Task: estimate the RPBE//rev-vdW-DF2 result for the reaction Hf(NH2)CpCl* → HfCp(NH)Cl* + H* on Hf/N-terminated HfN(100) (remark: the barrier may be too low, as DFT didn't follow the whole path).
Answer: activation barrier from the adsorbed reactant 0.87 eV

Q: What does CCSD(T) with measured sublimation enthalpies and rev-vdW-DF2's formation energy of the solid give for the reaction of gaseous TiI₄ with 10 SiH₂I₂(g) to give solid TiSi₂, 8 SiHI₃(g) and 6 H₂(g)?
A: The reaction enthalpy at 298 K is -0.82 eV.

Task: estimate the PBE0-D3(BJ)//ωB97X-D3(BJ) result for the gas-phase reaction Mo(N(CH3)2)4 + Si(NH2)4 → Mo(NHSi(NH2)3)(N(CH3)2)3 + HN(CH3)2 (second reactant: a molecular model of an amino group; surface modeled: silicon nitride) (remark: not checked against measurements; another of the model's groups binds in the highest saddle, which may lie too low).
Answer: activation enthalpy at 298 K (from separated reactants, singlet path) 34.2 kJ/mol

Task: estimate the r²SCAN+rVV10 result for polar orthorhombic Hf$_{0.5}$Zr$_{0.5}$O$_{2}$ whose cation sites are 6.25% Al and 6.25% Gd, with 3.12% of the O sites vacant to compensate (zero external stress, single Hf$_{14}$Zr$_{14}$Al$_{2}$Gd$_{2}$O$_{62}$ SQS cell, lowest-lying free (unconstrained) switching path found, 32-f.u. cell) (remark: not checked against measurements).
Answer: switching barrier 46.7 meV per formula unit

Q: What does DD-r²SCAN give for a defect pair of a Nb dopant on a Hf site and an Y dopant on a Hf site in baddeleyite-type HfO$_{2}$ (energetically preferred configuration in each charge state) (remark: not checked against measurements)?
A: The transition level above valence band (+1/0) is 0.77 eV, the pressure coefficient of the transition level's height above the valence band (+1/0) is 2 meV/GPa and the pressure coefficient of the transition level's depth below the conduction band (+1/0) is 6 meV/GPa.

Task: estimate the harmonic transition-state theory on r²SCAN+rVV10//rev-vdW-DF2 result for the reaction Rh(C2H4)2(acac)* → Rh(C2H4)(acac)* + C2H4* on Rh(111) precovered with 5.7 NH per nm² (1.57 nm² cell, acac: acetylacetonate) (remark: the same calculation in rev-vdW-DF2 missed its lab check on clean surfaces' barriers; the barrier may be far too high, as the path may not begin at the reactant's lowest pose; DFT didn't follow the whole path; the slab's lower magnetic state isn't used; may be too fast, as any rise to the separated fragments isn't counted).
Answer: log10 of the forward rate constant in s⁻¹ (200 °C) 4.1, log10 of the forward rate constant in s⁻¹ (300 °C) 5.6 and log10 of the forward rate constant in s⁻¹ (400 °C) 6.6

Q: What does HSE06//r²SCAN+rVV10 give for a rearranged form of bare monoclinic ZrO2(001), after replacing 11.2 O per nm² by S (1.07 nm² cell) (remark: a rebuilt layer, which a real surface needn't reach)?
A: The highest occupied level of the slab's upper half (relative to vacuum) is -7.50 eV and the lowest unoccupied level of the slab's upper half (relative to vacuum) is -5.14 eV.

Q: What does HSE06 hybrid DFT give for C on B's site next to Mg on B's site in h-BN in P63/mmc (at the measured lattice, charge -1, spin 1/2, about C1 symmetry, nucleus: N with 1 C at 1.43 Å and 2 B at 1.44 to 1.51 Å, 1.43 Å from the atom with the most spin) (remark: this charge is never the stable one)?
A: The principal ¹⁴N hyperfine value (smallest in size) is -5.03 MHz, the principal ¹⁴N hyperfine value (middle in size) is -6.06 MHz, the principal ¹⁴N hyperfine value (largest in size) is -6.26 MHz and the core-polarization part of the isotropic ¹⁴N hyperfine coupling is 0.86 MHz.

Q: What does r²SCAN+rVV10 give for the reaction SiH3* → SiH2* + H* (decomposition of an adsorbed fragment; the group's H moves to a surface N atom that is two bonds from its site, and its Si atom bonds to a surface In atom that is three or more bonds from its site) at two bonded surface atoms (In-H and N-SiH3) on otherwise clean InN(10$\bar{1}$0) surface (cell cross-section 1.61 nm² parallel to the surface)?
A: The zero-point correction to the activation barrier is -0.12 eV.

Q: What does DLPNO-CCSD(T)/CBS//B3LYP-D4 plus ωB97M-V/SMD solvation give for the aqueous cleavage of the Ge-Si bond of GeH3-SiH3 (a cluster model of SiGe) by HF with H3O⁺ (3 further explicit waters, etchant at 1 mol/L, its parts already together, direct path with no adduct) (remark: this method missed its lab check; the change with temperature is unreliable; ωB97M-V's barriers for Ge and SiGe are far above those from measured etch rates)?
A: The log10 of the Eyring rate per bond in s⁻¹ (80 °C, 1 mol/L of preassociated etchant) is -18.9.

Task: estimate the r²SCAN+rVV10 result for the reaction Si-O + H2 → Si-H + H-O of one molecule with one Si-O bond in Al$_{2}$SiO$_{5}$ (amorphous) (one typical bond, r(Si–O) = 1.64 Å, CN(attacked Si) = 4 O, CN(leaving O) = 1 Si + 2 Al, θ at O = 128°, 132° relative to the bond) (remark: a learned potential made the glass; other bonds change too).
Answer: zero-point correction to the transition-state energy (relative to the free gas and the empty glass) 0.16 eV and zero-point correction to the reaction energy (from the free gas and the empty glass) 0.28 eV

Task: estimate the RPBE//rev-vdW-DF2 result for the reaction CH3OH* → CH3O* + H* on Ru(0001) precovered with 5.9 CH3 per nm² (1.02 nm² cell).
Answer: reverse activation barrier from the separately adsorbed products 1.04 eV and energy of the transition state less that on the clean surface, both relative to the gas 0.07 eV

Task: estimate the r2SCAN meta-GGA result for a Ru dopant on a Zn site in wurtzite ZnO in P6$_{3}$mc (net magnetization 4 μB (q = +2), 5 μB (q = +1), metastable geometry for q = +2) (remark: one vibration describes it poorly; from an extrapolated curve; such values missed their lab check).
Answer: Huang Rhys factor (charge +2, from the geometry of charge +1) 30 and Huang Rhys factor (charge +1, from the geometry of charge +2) 45

Q: What does r²SCAN+rVV10 give for initially bare Nb(110), after adsorbing 3.3 Br per nm² (0.92 nm² cell)?
A: The mean Bader charge (added Br bonded to 3 Nb) is -0.67 e and the mean Br-Nb bond length (added Br bonded to 3 Nb) is 2.752 Å.

Task: estimate the r²SCAN on HSE06 geometries result for a defect pair of a B dopant on a Ga site and a missing Ga atom in zinc-blende GaAs (charge 0, spin 3/2, about Cs symmetry, nucleus: As with 4 Ga at 2.45 to 2.47 Å, 7.27 Å from the atom with the most spin, mean of 2 alike) (remark: the ground state is unsure; rough, as it's sensitive to the k-mesh).
Answer: quadrupole coupling eQVzz/h of ⁷⁵As 18.8 MHz

Task: estimate the r2SCAN meta-GGA result for an In atom (with a share of the trapped electrons; neighbours O at 2.15, 2.17, 2.23 and 2.23 Å; nearest metal In at 2.78 Å; 4.21 Å from the defect) at interstitial H (charge -1; as a hydroxyl; nearest metals Ga at 2.3 Å, Zn at 2.5 Å, In at 2.6 Å, In at 2.8 Å and Zn at 2.8 Å) in amorphous In-Ga-Zn oxide (In:Ga:Zn = 3:1:2) (remark: such values missed their lab check, which had only other elements; a learned potential made the glass; it may ionize in a larger cell; metals trap two of the electrons, and in HSE06 such forms are almost never as stable as charge +1).
Answer: quadrupole coupling C_Q of ¹¹⁵In -225 MHz and field-gradient asymmetry η 0.61

Q: What does rev-vdW-DF2 give for the reaction CNH* → NH* + C* on Al/Cu-terminated η2-CuAl(001) (axes b < c < a) (remark: not checked against measurements)?
A: The reaction energy (each species adsorbed separately) is -0.18 eV.

Q: What does PBEsol on HSE06 geometries give for a Bi dopant on a Si site in beta-Si$_{3}$N$_{4}$ (charge -2, spin 1/2, about Cs symmetry, nucleus: N with 3 Si at 1.74 to 1.75 Å, 3.3 Å from the atom with the most spin, mean of 2 alike)?
A: The isotropic ¹⁴N hyperfine coupling a is 4.14 MHz, the axial ¹⁴N hyperfine coupling b (A∥ = a + 2b) is 0.71 MHz, the quadrupole coupling eQVzz/h of ¹⁴N is -2.22 MHz and the net spin on the atom (in its Voronoi cell) is 0.025 electrons.

Q: What does harmonic transition-state theory on optB88-vdW//rev-vdW-DF2 give for cyclo[CH$_{2}$CH$_{2}$CHCHCH$_{2}$CHCHCH](ads) → cyclo[CH$_{2}$CHCHCH$_{2}$CHCHCHCH](ads) + H(ads) over Al/Cu-terminated θ-CuAl$_{2}$(101) (remark: the same calculation in rev-vdW-DF2 missed its lab check on barriers; the surface itself rearranges)?
A: The log10 of the backward rate constant in s⁻¹ (300 °C, per site at unit coverages) is 7.9.

Task: estimate the HSE06 hybrid DFT result for an Au dopant on a Mg site in MgZn$_{7}$Se$_{8}$ in F$\bar{4}$3m (alloy with an ordered atomic arrangement).
Answer: zero phonon line (electron capture at charge 0) 1.54 eV, relaxation energy (electron capture at charge 0) 0.22 eV, mean phonon energy (electron capture at charge 0) 24 meV, lower bound on the Huang Rhys factor (electron capture at charge 0) 9.2, classical barrier to nonradiative capture (electron capture at charge 0) 1.96 eV and emission peak if radiative (electron capture at charge 0) 1.32 eV

Q: What does ωB97M-V/SMD//B3LYP-D4 with no outer waters give for [Cd(C$_{2}$H$_{5}$O$_{7}$P$_{2}$)(H$_{2}$O)$_{4}$]- in aqueous media (octahedral, singlet, ligand bound by 2 phosphoryl O, protonated at alcohol O and phosphoryl O; ligand, in any protonation state: 1-hydroxyethane-1,1-diphosphonate)?
A: The lowest Wiberg bond order from Cd to the ligand's phosphoryl O is 0.11, the highest Wiberg bond order from Cd to the ligand's phosphoryl O is 0.14, the lowest Wiberg bond order from Cd to water is 0.10 and the highest Wiberg bond order from Cd to water is 0.11.

Q: What does LC-ωPBE-D3(BJ)/SMD//B3LYP-D4 give for the HF-induced splitting of the Si–N bond in a water-solvated silicon nitride cluster (Si(NH$_{2}$)$_{2}$(OH)-NHSiH$_{3}$) (1 M etchant, no further explicit water, associative pathway, an alternative to the lowest one found) (remark: this method missed its lab check; ωB97M-V's Si-N barriers are far below those from measured etch rates)?
A: The Gibbs energy barrier at 25 °C (largest rise from the reactants or any minimum reached first) is 117.8 kJ/mol.

Task: estimate the ωB97M-V/SMD//B3LYP-D4 result for the first intermediate in the aqueous cleavage of the Si-Si bond of SiH2(NH2)-SiH3 (a cluster model of silicon-rich nitride) by HF2⁻ (3 further explicit waters, etchant at 1 mol/L, associative path; at this point: adduct).
Answer: Si-Si Wiberg bond order (bond to the leaving group) 0.97, intrinsic atomic orbital charge on the central Si 0.85 e, intrinsic atomic orbital charge on the leaving Si 0.34 e and Si-F Wiberg bond order (new bond) 0.41

Q: What does harmonic transition-state theory on RPBE//rev-vdW-DF2 give for the elementary step Mo(CH$_{2}$CHCHCH$_{2}$)$_{3}$* + * → Mo(CH$_{2}$CHCHCH$_{2}$)$_{2}$* + CH$_{2}$CHCHCH$_{2}$* on Mo(110) (remark: the barrier may be far too high, as the path may not begin at the reactant's lowest pose; no saddle, as the path falls straight to the products)?
A: The log10 of the forward rate constant in s⁻¹ (200 °C) is -1.9, the log10 of the forward rate constant in s⁻¹ (300 °C) is 0.6 and the log10 of the forward rate constant in s⁻¹ (400 °C) is 2.4.

Q: What does RPBE give for CrSi$_{2}$ in P6$_{2}$22 (C40 structure, (11$\bar{2}$1)[1$\bar{1}$00] shear, all other stress components relaxed)?
A: The true shear stress (at 1.4% shear strain) is 2.26 GPa, the true shear stress (at 3.5% shear strain) is 5.60 GPa, the true shear stress (at 7% shear strain) is 10.8 GPa, the true shear stress (at 10.5% shear strain) is 15.3 GPa, the true shear stress (at 14% shear strain) is 18.7 GPa and the true shear stress (at 17.5% shear strain) is 21.0 GPa.

Task: estimate the r2SCAN meta-GGA result for LiF in Fm$\bar{3}$m (under uniaxial tension along [110], all other stress components relaxed) (remark: not checked against measurements; approximate; only a few wavevectors were tested).
Answer: true stress at the first instability (by a soft phonon) 11.8 GPa and engineering tensile strain at the first instability 12.6 %

Task: estimate the HSE06-D3(BJ)//r²SCAN+rVV10 with a CCSD(T) cluster correction result for the etch step (*O)2SiF2 + Cl(g) → (*O)SiClF2 + *O• (Cl• breaking the Si-O back bond, from the Si side) on am-SiO$_{2}$ with 4.1 F per nm² of surface (four-coordinate silicon site, initial bond distances 1.56 and 1.58 Å to fluorine, 1.60 and 1.61 Å to oxygen, 1.45 nm² cell) (remark: this method missed its lab check on barriers; a lower path may exist; one patch of a glass that a learned potential made; one site of one small amorphous model; semilocal DFT tends to lower or remove radicals' barriers; the surface is metastable, as it has a lower form).
Answer: activation barrier (from the adsorbed state) 2.23 eV, reverse barrier 0.59 eV and overall barrier (largest rise from any state to a later one) 2.23 eV

Q: What does rev-vdW-DF2//r²SCAN+rVV10 give for the reaction AgI* → Ag vacancy + AgI(g) at a top Ag atom (originally bonded to 4 Cl) on (100) facet of AgCl (simulation cell with a 1.81 nm² cross-section parallel to the surface) (remark: not checked against measurements; the whole slab distorted, so it may not be the real surface)?
A: The desorption energy of the etch product is 2.41 eV.

Q: What does HSE06 on r²SCAN geometries give for an O atom (bonded to 2 In and 2 Zn; 3.21 Å from the defect) at an O vacancy with one H 4.6 Å away (charge -1; as H on metal; the missing O was bonded to 3 In and 1 Zn; the metals nearest to the vacant site are In at 1.7 Å, In at 2.3 Å, In at 2.5 Å, In at 2.5 Å and Zn at 3.5 Å) in amorphous indium-zinc oxide (1:1 In:Zn) (remark: such values missed their lab check; a learned potential made the glass; it may ionize in a larger cell; metals trap two of the electrons, and in HSE06 such forms are almost never as stable as charge +1; the sign means little, as η is near 1)?
A: The quadrupole coupling C_Q of ¹⁷O is 1.41 MHz.

Task: estimate the LAK on r²SCAN geometries result for an O atom (bonded to 1 In, 2 Ga and 1 Zn; 2.90 Å from the defect) at an O vacancy holding one H (charge +1; as H on metal; the missing O was bonded to 1 In, 1 Ga and 1 Zn; nearest metals Ga at 1.9 Å, In at 2.2 Å, Zn at 2.2 Å, Ga at 3.4 Å and Ga at 3.6 Å) in amorphous In-Ga-Zn-O (In:Ga:Zn = 1:4:1) (remark: such values missed their lab check; a learned potential made the glass).
Answer: quadrupole coupling C_Q of ¹⁷O 3.50 MHz

Task: estimate the ωB97M-V/C-PCM//B3LYP-D4 result for the reaction of H$_{3}$O⁺(aq) with the low-k SiOCH model cluster Si(CH$_{3}$)(OH)$_{2}$-CH$_{3}$ that hydrolyzes the Si–C bond (extra explicit H2O: 3, etchant: 1 mol/L, mechanism: dissociative) (remark: this method missed its lab check; the change with temperature is unreliable; probably too high, as the hydronium must stay beside the bond).
Answer: log10 of the Eyring rate per bond in s⁻¹ (80 °C, 1 mol/L of etchant) -12.2 and log10 of the Eyring rate per bond in s⁻¹ (160 °C, 1 mol/L of etchant) -9.3

Q: What does PBEsol ΔSCF on r²SCAN+rVV10 geometries give for a Ti atom (in Cl3Ti; bonded to 3 Cl, and to 3 O of the surface) of the adsorbed product of the step O-H* + TiCl4 → O-TiCl3* + HCl on TiN(111), with a full layer of O in the places of the next N, and H on one O in three (coverage 1.08 per nm²) (remark: its lab check passed, but had no case like this; an idealized termination; the product may have lower forms; less sure for a transition metal in a compound)?
A: The core-level Ti 2p3/2 binding-energy shift (relative to the substrate's own line) is 1.23 eV.